Simulation summary

compound; symmetry; system; functional; remark; mean Fermi velocity [10⁵ m/s]
cubic ordered In0.5Al0.5; Pm-3m; -; SCAN; doubtful; 15.48
delafossite CoPdO2; R-3m; -; GGA-PBE; -; 4.515
cubic silver; Im-3m; -; PW91; -; 13.82
hexagonal ruthenium aluminide; P-6m2; lattice parameters set to RuIr values; GGA-PBEsol; doubtful; 4.972